crystal & space group & system & theory & remark & result \\
\hline
α-cristobalite SiO$_2$(101) surface with 4.9 single silanol groups per nm² & - & band of the O-H stretch of weakly hydrogen-bonded OH bonded to Si (the 2nd highest in wavenumber of 3 such; one mode per cell) at the reacting site after the step Hf-O-H* + TiCl4 → Hf-O-TiCl3* + HCl (earlier: HfCl4 binds at O-H and loses Cl as HCl, then H2O replaces the grafted group's Cl with OH, releasing HCl (three times)), 1.6 nm² cell & rev-vdW-DF2 & such values missed their lab check in r2SCAN+rVV10; the product may have lower forms & harmonic wavenumber 3577 cm-1 \\
pristine Ru(0001) & - & band of the antisymmetric Ti-Cl stretch of Cl bonded to Ru and Ti (one mode per cell) at the reacting site after the step TiCl3* → TiCl2* + Cl* (earlier: TiCl4 dissociates at its bond to Cl), 1.0 nm² cell & rev-vdW-DF2 & such values missed their lab check in r2SCAN+rVV10; the product may have lower forms & harmonic wavenumber 373 cm-1 \\
alpha-SnO & #129 & $\mathrm{N_{O}}$–$\mathrm{In_{Sn}}$, charge -1, Cs symmetry, local vibrational mode: the highest of 2 & RPBE at r2SCAN's lattice & its lab check passed, but had no case like this & harmonic wavenumber 568 cm-1 \\
zinc-blende GaP & F-43m & O on P's site next to Si on Ga's site, charge 0, Cs symmetry, local vibrational mode: the 6th highest of 6, in a phonon gap & r²SCAN & its lab check passed, but had no case like this & harmonic wavenumber 267 cm-1; harmonic wavenumber (¹⁸O in place of ¹⁶O at the defect's O) 267 cm-1; harmonic wavenumber (³⁰Si in place of ²⁸Si at the defect's Si) 266 cm-1 \\